Rh7Ga in #225
functional: OFR2
D(E) averaged from about 0.2 eV below to about 0.2 eV above E_F: 1.047 states/eV per atom

CaLaPt4 in #71
functional: rMS-RPBEl
D(E) averaged from about 0.2 eV below to about 0.2 eV above E_F: 0.786 states/eV per atom

HfCuNi in #107
functional: M06-SX
D(E) averaged from about 0.2 eV below to about 0.2 eV above E_F: 0.228 states/eV per atom
mean Fermi speed: 7.876 10⁵ m/s

Zr3TiBi2As2 in P3m1, on the lattice of Zr3TiBi2P2
functional: r2SCAN
D(E) averaged from about 0.2 eV below to about 0.2 eV above E_F: 0.275 states/eV per atom